DFT results

Within r2SCAN, an O atom (bonded to 1 In and 2 Ga; 3.08 Å from the defect) at an O vacancy (charge 0; the missing O was bonded to 1 In and 2 Ga; nearest metals Ga at 1.5 Å, Ga at 1.6 Å, In at 2.3 Å, In at 3.5 Å and Ga at 3.6 Å) in amorphous In-Ga oxide (In:Ga = 1:1) (remark: not checked against measurements; a learned potential made the glass; includes a lasting rearrangement of the glass; with the core hole its sign may differ) is found to have an initial-state O 1s binding-energy shift (relative to its element's mean in the defect-free film) of -0.10 eV and an initial-state O 1s binding-energy shift (relative to the same atom without the defect) of -0.23 eV.

A native Ni interstitial in orthorhombic Al₃Ni₅ (Cmmm, No. 65) (with the a axis shorter than b) was studied in PBEsol (remark: not checked against measurements), where its effective formation energy (stoichiometric crystal at 300 °C) equals 3.69 eV.